Simulation summary

Crystal & Space group & Case & Theory & Modulus of rigidity (G) [GPa] & Modulus of elasticity [GPa] \\
\hline
K4BaU3O12 & Im-3m & - & r²SCAN+rVV10 & 34 & 91 \\
ordered AuI$_{0.5}$Br$_{0.5}$ & P4$_{2}$cm, #101 & - & r²SCAN+rVV10 & 8 & 22 \\
LaNi2In & Pmma & - & DFT-r2SCAN & 28.2 & 76 \\
perovskite-type NbO$_{3}$Rb & Amm2, #38 & - & r²SCAN+rVV10 & 56 & 142 \\
GdPtPb & P-62m & - & DFT-r2SCAN & 45 & 117 \\
Sr2TeCl2 & P-3m1 & - & DFT-r2SCAN & 18 & 45 \\
Be$_{4}$FeNi$_{3}$ & P4/mmm, #123 & - & DFT-r2SCAN & 117 & 289 \\
Cu$_{3}$Fe$_{5}$O$_{12}$ & Im$\bar{3}$, #204 & - & r²SCAN+U & 68 & 182 \\
MoOs$_{2}$Zn & Fm$\bar{3}$m, #225 & non-spin-polarized & DFT-PBE & 104 & 278 \\
tetragonal H$_{2}$Ti & - & - & DFT-PBE & 24 & 67 \\
ScNiAl & Imma & - & DFT-r2SCAN & 73 & 183 \\
I$_{2}$La & I4/mmm, #139 & - & r²SCAN+rVV10 & 17.8 & 43.4 \\
HfGeS & I4/mmm & - & DFT-r2SCAN & 79 & 197 \\
LaPdGe2 & Cmcm & - & DFT-r2SCAN & 42.2 & 111 \\
FeAl3O6 & Pc & - & r²SCAN+U & 138.4 & 349 \\
AuCs & Pm$\bar{3}$m, #221 & - & r²SCAN+rVV10 & 9.2 & 23.5 \\
Ir$_{2}$MgSn$_{2}$ & P$\bar{3}$m1, #164 & - & DFT-r2SCAN & 59 & 156 \\
Cl$_{4}$MnRb & P$\bar{1}$, #2 & - & r²SCAN+U+rVV10 & 9 & 23 \\
AgBiK & P$\bar{6}$m2, #187 & - & DFT-r2SCAN & 18 & 45 \\
Na8Li25F33 & P-1 & - & r²SCAN+rVV10 & 23 & 58 \\
sylvanite (AgAuTe$_{4}$) & - & - & r²SCAN+rVV10 & 21 & 53 \\
NiAs-type PV & P6$_{3}$/mmc, #194 & - & DFT-r2SCAN & 110.6 & 255 \\
B$_{6}$Ti$_{2}$V & P6/mmm, #191 & - & DFT-PBE & 248.8 & 567 \\
MgCu2-type CeOs$_{2}$ & - & - & DFT-r2SCAN & 24 & 70 \\